Simulation summary

Calculations on tetragonal Y4As3Se in I4/mmm with r2SCAN meta-GGA yield a CIELAB lightness L* of 62, a CIELAB a* (+ red, − green) of -2, a b* (CIELAB color) of -4 and a CIELAB chroma of 4.

With r2SCAN+rVV10, we obtain for monoclinic C18H14N4OS in P21 a conduction-band effective mass along b of 6.7 m0 and a mn* at 19° to the bc-plane normal of 25 m0.

Calculations on rhombohedral ordered W0.25Mo0.75Fe2 in R3m with r2SCAN meta-GGA yield a density of states at the Fermi energy including spin-orbit interaction of 0.99 per eV per atom.

With r2SCAN+rVV10, we obtain for Na2AcPuTe4 in P2/m a volume per atom of 34.5 A^3/atom.

Calculations on Cs8CmO6 in P-1 with r2SCAN+rVV10 yield an average Bader volume of Cs of 36.3 Å³, a mean Bader volume per curium atom of 16.7 Å³ and an average Bader volume of O of 16.9 Å³.

Calculations on La2NiRhGe4 in Amm2 with r2SCAN meta-GGA yield an unscreened plasma energy of the conduction electrons of 4.24 eV, an unscreened plasma energy (minimum over polarisation directions) of 2.72 eV, an energy of the lowest-lying plasmon of 14.92 eV, a percentage of solar radiation absorbed by an opaque slab of 46 %, a visible light transmittance of a 10 nm film of 32 % and a width of the photon-energy range with hyperbolic dispersion of 0.00 eV.

With r2SCAN meta-GGA, we obtain for cubic intermetallic Er6Cu16Al7 in Fm-3m an abs. cross section per particle volume (small sphere in water, 400–700 nm) of 22 μm²/μm³ and an abs. cross section per particle volume (small sphere in water, 700–1350 nm) of 4.0 μm²/μm³.

With HSE06 hybrid DFT, we obtain for monoclinic Ag6AtCl5 in C2/m a computed minimum direct energy gap of 1.95 eV, a computed SOC-corrected band gap of 1.54 eV and a computed minimum direct band gap with spin-orbit coupling of 1.64 eV.